Computed values

1. antimony-doped ZnSe (F-43m) with a dopant concentration of 6.9×10²⁰ atoms/cm³ (3.12% of the selenium replaced), ordered doping, neutral -43m-symmetry centers, lattice parameters constrained to undoped r2SCAN values, excluding spin-orbit coupling: r2SCAN meta-GGA (remark: not checked against measurements; another form is close in energy, and other methods may prefer it; its carriers are neither clearly free nor bound; the valence band edge is ill-defined) theoretical mean energy of the minority-spin Sb p level in the gap above the valence band edge 0.29 eV, theoretical onset of the minority-spin Sb p-derived gap state above the VBM 0.09 eV, theoretical minority-spin Sb p gap-level top, E − E_VBM 0.45 eV, filling fraction of the minority-spin Sb p state in the bandgap 69 %, fraction on the antimony atom of the minority-spin Sb p level in the gap 37 %